{"formula": "film of Pnma GdScO3(110) on P212121 BaSiO3(001)", "xc": "r2SCAN+rVV10", "work of separation (WoS) [J/m²]": 1.21, "minimum atom–atom distance between film and substrate [angstrom]": 2.22, "interface dipole (ID) [eV]": 0.931}
{"formula": "BL LaBr2", "xc": "r2SCAN+rVV10", "reversible work of separation per unit interface area [J/m²]": 0.193, "in-plane interlayer spring constant per unit area (k_∥) [GPa/nm]": 10.6, "vertical gap between the layers' outermost atomic centres [angstrom]": 3.09}
{"formula": "film of I4/mmm Ca2ZnN2(001) on P-4m2 InGaAs2(100) [zincblende (110)]", "xc": "r2SCAN+rVV10", "work of separation (WoS) [J/m²]": 0.730, "minimum atom–atom distance between film and substrate [angstrom]": 2.26, "interface dipole (ID) [eV]": -2.34}
{"formula": "film of R-3m Ba3Nb2O8(01-12) on R-3m RbNdSe2(0001)", "xc": "r2SCAN+rVV10", "work of separation (WoS) [J/m²]": 0.661, "minimum atom–atom distance between film and substrate [angstrom]": 2.66, "interface dipole (ID) [eV]": 1.99}
{"formula": "I4/mmm In(101) on P-3m1 PtSe2(0001)", "xc": "r2SCAN+rVV10", "work of separation (WoS) [J/m²]": 0.575, "minimum atom–atom distance between film and substrate [angstrom]": 2.89, "work function of In minus that of PtSe2 [eV]": -0.928}
{"formula": "P21/m MoTe2(001) on P63/mmc MoSe2(0001)", "xc": "r2SCAN+rVV10", "remark": "this method failed a lab check: work of separation", "work of separation (WoS) [J/m²]": 0.292}
{"formula": "film of I41md TaP(101) on Pnma CoB(001)", "xc": "r2SCAN+rVV10", "work of separation (WoS) [J/m²]": 3.84, "minimum atom–atom distance between film and substrate [angstrom]": 2.00, "work function of TaP minus that of CoB [eV]": -0.217}
{"formula": "film of Fm-3m CoSi2(111) on Fm-3m Cu(111), lattice match 2", "xc": "r2SCAN+rVV10", "work of separation (WoS) [J/m²]": 3.12, "minimum atom–atom distance between film and substrate [angstrom]": 2.26, "work function of CoSi2 minus that of Cu [eV]": 0.214}